Computed values

formula, symmetry, theory, result
Au2Ti3C2, R-3m, r²SCAN, formation energy -0.78 eV/atom
scandium carbodiimide, P6_322, r²SCAN, "electronic permittivity 4.33; lowest optical vibration at Γ 74 cm⁻¹; highest vibration at Γ, with the longitudinal shift 2274 cm⁻¹"
Nb5BiCs2O15, P4bm, HSE, calculated band gap 4.57 eV
RbCsI3, Cmmm, r2SCAN+rVV10, magnetic moment 0.00 μB/atom
BiBa2As2, Immm, r2SCAN+rVV10, field gradient Vzz at Bi -127.31 10²¹ V/m²; asymmetry η of the gradient at Bi 0.04; frequency of ²⁰⁹Bi's highest NQR line 216.5 MHz
LuRh3C, Pm-3m, "r2SCAN, from the optical spectrum", plasma energy of the free electrons 1.59 eV
Cu2LiNaO4, P-1, r²SCAN, volume 10.4 Å³/atom
TaIn3Se4, I-43m, r2SCAN+rVV10, volume 29.4 Å³/atom
Nb4B7, P-6m2, r²SCAN, magnetic moment 0.00 μB/atom
LiCu2O3, Pmmn, r²SCAN, width of the hyperbolic range of photon energy 0.49 eV; chroma C* 4; lightness L* 68; redness a* -1; yellowness b* -4; least plasma energy over polarisations 1.06 eV
wulfenite (lead molybdate), I4_1/a, the Bethe-Salpeter equation (on r2SCAN's bands), binding energy of the lowest singlet exciton by the Bethe-Salpeter equation 0.523 eV; height of the first bright exciton above the lowest singlet 0.000 meV; total oscillator strength of the first bright exciton 4.00 per nm³; best-polarised oscillator strength of the first bright exciton 6.0 per nm³; height of the lowest singlet exciton above the lowest triplet 134.9 meV
LiTlI2, I4/mcm, DFT-LDA, volume 29.9 Å³/atom
Sn2Ru, I4/mcm, r²SCAN, formation energy -0.09 eV/atom
Cd3Sr, Cmcm, r²SCAN, formation energy -0.32 eV/atom
tin(II) monofluorophosphate, P-3, HSE, calculated band gap 3.78 eV
ZnTl2I4, P2_1, r²SCAN, magnetic moment 0.00 μB/atom